Simulation summary

* monoclinic SnGe6Si9 (Pm), neutral Sn-on-Si antisite (site 2 of 9), 32-atom cell, from the pure elements: DFT-LDA (remark: doubtful: it includes the strain energy of another functional's geometry) energy of formation 0.32 eV
* KAuCl4 (P21/c), neutral Au vacancy (site 2 of 2), 24-atom cell, from the pure elements: DFT (PBEsol) energy of formation 2.64 eV
* monoclinic Zn6S3Se2Te (Cm), neutral S monovacancy (site 1 of 3), 36-atom cell, from the pure elements: r2SCAN+D3(BJ)-ATM energy of formation 4.15 eV
* hexagonal AuHf4C2S (P-6m2), neutral interstitial Kr, 32-atom cell, from the pure elements: DFT (PBEsol) energy of formation 6.29 eV
* In8PAs3Sb4 (Pm), neutral Sb vacancy (site 4 of 4), 32-atom cell, from the pure elements: r2SCAN+D3(BJ)-ATM energy of formation 2.53 eV
* monoclinic ZnK2Te2 (C2/c), neutral Zn monovacancy, 30-atom cell, from the pure elements: r2SCAN+D3(BJ) energy of formation 2.76 eV
* Ga4Al2P5As (P3m1), neutral Ga vacancy (site 1 of 4), 36-atom cell, from the pure elements: optPBE-vdW (remark: doubtful) energy of formation 4.05 eV
* tetragonal GaRu (P4/mmm), neutral Ru-on-Ga antisite, under -1.5% of biaxial strain in the (001) plane, 32-atom cell, Ga-rich: DFT (PBEsol) energy of formation 2.36 eV
* triclinic Al4Zn4Ag3 (P-1), neutral interstitial H, 33-atom cell, from the pure elements: optB88-vdW (remark: doubtful: it includes the strain energy of another functional's geometry) energy of formation 0.67 eV
* monoclinic Ni5Ir3Si8 (Cm), neutral Ir monovacancy (6-fold site), 32-atom cell, from the pure elements: r2SCAN+rVV10 energy of formation 2.60 eV
* monoclinic Cu4TiHf2Si4 (C2/m), neutral Si monovacancy (next to 6 Cu, 2 Hf and 1 Ti), 33-atom cell, from the pure elements: r2SCAN meta-GGA energy of formation 2.00 eV
* monoclinic InPt5 (C2/m), neutral Pt monovacancy (site 3 of 3), 36-atom cell, In-rich: MACE-MPA-0 (machine-learned potential) energy of formation 0.20 eV
* monoclinic Cd3PbSe2Te2 (Pm), neutral Cd monovacancy (site 1 of 3), 32-atom cell, from the pure elements: r2SCAN meta-GGA energy of formation 2.15 eV
* tetragonal Pt14MnNb (P4/mmm), neutral Pt monovacancy (site 5 of 5), 32-atom cell, from the pure elements: r2SCAN meta-GGA energy of formation 1.35 eV
* tetragonal Zn4S3Te (P-4m2), neutral S monovacancy (site 1 of 2), 32-atom cell, from the pure elements: DFT (PBEsol) energy of formation 3.67 eV
* monoclinic TlLiCl4 (C2/m), neutral native Li interstitial, 36-atom cell, from the pure elements: SevenNet-0+D3(BJ) (machine-learned potential) energy of formation -3.62 eV
* InGa4Al3N8 (P3m1), neutral N vacancy (site 8 of 8), 48-atom cell, from the pure elements: DFT (PBEsol) energy of formation 4.87 eV
* monoclinic AsNbO4 (Pc), neutral O monovacancy (site 1 of 4), 24-atom cell, from the pure elements: HSE06 hybrid DFT energy of formation 4.00 eV
* tetragonal SnAg2Au (P4/mmm), neutral Au-on-Ag antisite, 32-atom cell, from the pure elements: DFT (PBEsol) energy of formation 0.01 eV
* monoclinic AgLaGeTe3 (P2_1/m), neutral Te-on-Ge antisite, 24-atom cell, from the pure elements: WC (remark: doubtful: it includes the strain energy of another functional's geometry) energy of formation 1.36 eV
* tetragonal Pd9Mg2Ca (P4/mmm), neutral Pd monovacancy (site 1 of 4), 24-atom cell, from the pure elements: MACE-MPA-0 (machine-learned potential) energy of formation 0.98 eV
* triclinic ScY3La2Te6 (P-1), neutral La-on-Y antisite (site 1 of 2), 36-atom cell, from the pure elements: MACE-MPA-0 (machine-learned potential) energy of formation -0.59 eV
* LuWO4Cl (P-1), neutral Cl vacancy, 42-atom cell, from the pure elements: mBEEF (remark: doubtful: it includes the strain energy of another functional's geometry) energy of formation 3.21 eV
* monoclinic Pt2TaS2Se4 (Cm), neutral S-on-Se antisite (site 3 of 4), 27-atom cell, from the pure elements: rVV10 energy of formation -0.11 eV